First-principles data

According to r2SCAN meta-GGA, MgHg2Zn2Te5 (#160) has a crystal density of 6.140 g/cm^3, a mean nearest-neighbour (NN) spacing of 2.722 Å, a cell length a of 4.496 Å, a lattice constant c of 55.36 Å and a mean distance d_avg of the 4 nearest atoms from the Mg site of 2.777 Å.